DFT results

r2SCAN meta-GGA predicts that a trigonal AgHfTi<sub>2</sub>S<sub>6</sub>(0001) slab (P-31m) has a work function Φ of 4.10 eV.
r2SCAN+U gives CuCoO2 (P63/mmc) a density ρ of 6.52 g/cm³ and an energy relative to the most stable decomposition products of -16 meV/atom.
r2SCAN meta-GGA gives tetragonal Ta<sub>2</sub>Re (I4/mmm) a ΔE<sub>f</sub> of -0.41 eV per atom.
r2SCAN meta-GGA predicts that orthorhombic Na<sub>2</sub>Si<sub>3</sub>O<sub>7</sub> (sodium trisilicate) (Aem2) has a calculated minimum direct energy gap of 5.39 eV.
r2SCAN meta-GGA predicts that a triclinic Ni<sub>6</sub>IrZn<sub>3</sub>Ga<sub>2</sub>(-221) slab (P1) (spin polarization neglected) has a surface formation energy of 1.68 J m-2.
GGA-PBEsol predicts that a tetragonal Ba<sub>2</sub>Sb(001) slab (I4/mmm) has a work function Φ of 1.73 eV.
When ZrO2 (tetragonal, P42/nmc) is measured, the mean surface energy is 0.9 J/m² (nanostructure, surface enthalpy, nanocrystalline samples, area from XRD crystallite size, oxide melt solution calorimetry). r2SCAN meta-GGA predicts that a t-zirconium dioxide(102) slab has a surface formation energy of 1.46 J m-2.
the study of doping limits (r2SCAN, against HSE06's band edges) gives orthorhombic CsZnScTe<sub>3</sub> (Cmcm) a p-type Fermi-level pinning energy above the valence-band maximum of -0.49 eV and a depth of the n-type pinning level below the bottom of the conduction band of 0.26 eV.
HSE06 hybrid DFT predicts that cubic RaCo<sub>2</sub>F<sub>6</sub> (Fm-3m) has a maximum on-site magnetic moment of 2.65 Bohr magnetons and a μ<sub>0M</sub> of 0.00 T.
r2SCAN+rVV10 predicts that GaCr8Te16 (P3m1) has a density ρ of 6.54 g/cm³, an energy relative to the most stable decomposition products of 39 meV/atom, a cohesive energy (E<sub>coh</sub>) of 3.29 eV per atom and a DOS at E<sub>F</sub> of 0.36 per eV per atom.
HSE06 hybrid DFT gives tetragonal In<sub>5</sub>As<sub>4</sub>P (I-4) a calculated minimum direct energy gap of 0.55 eV and a calculated band gap in the presence of spin-orbit coupling of 0.44 eV.
r2SCAN meta-GGA predicts that tetragonal MnFe<sub>4</sub>As<sub>4</sub> (I4/m) has a volume of 14.8 Å3/atom.
r2SCAN meta-GGA predicts that cubic Y<sub>4</sub>Cd<sub>3</sub>F<sub>18</sub> (I-43m) has a density ρ of 5.63 g/cm³ and a cohesive energy (E<sub>coh</sub>) of 5.13 eV per atom.
r2SCAN meta-GGA predicts that Pt3Ga5Ge (P3m1) has an incompressibility of 129 GPa.
r2SCAN+rVV10 gives tetragonal HgZn<sub>3</sub>Te<sub>4</sub> (I-42m) a volume of 29.6 Å3/atom.
r2SCAN meta-GGA predicts that hexagonal LaTiGe<sub>3</sub> (P6<sub>3</sub>/mmc) has a modulus of rigidity of 67 GPa and an E of 163 GPa.
r2SCAN meta-GGA predicts that a triclinic Be<sub>13</sub>Al<sub>2</sub>Si<sub>13</sub>P<sub>28</sub>(012) slab (P1) (remark: may be polar) has a surface formation energy of 1.37 J m-2.
r2SCAN+rVV10 gives orthorhombic LiZn<sub>4</sub>AlSi<sub>6</sub>S<sub>6</sub> (Cmc2<sub>1</sub>) a modulus of rigidity of 38 GPa and an E of 98 GPa.
r2SCAN meta-GGA predicts that monoclinic Co<sub>47</sub>Si<sub>23</sub>BH (Pm) has an incompressibility of 228 GPa.
r2SCAN meta-GGA predicts that BaBPO5 (P3221) has a modulus of rigidity of 47 GPa and an E of 120 GPa.
PBEsol, with faces that a learned potential relaxed and DFT didn't predicts that cubic Mg(NO<sub>3</sub>)<sub>2</sub> (magnesium nitrate) (Pa-3) has a formation energy of a 5 nm nanoparticle from MLIP-relaxed slabs (no DFT relaxation) of -0.979 eV per atom.
r2SCAN meta-GGA gives KPt4CdB2 (I-42m) an incompressibility of 103 GPa.
r2SCAN meta-GGA gives trigonal TiAl<sub>4</sub>C<sub>4</sub> (P-3m1) a volume of 11.1 Å3/atom.
r2SCAN meta-GGA gives a hexagonal ScNbCoAl<sub>3</sub>(10-10) slab (P6<sub>3</sub>mc) a work function Φ of 3.78 eV.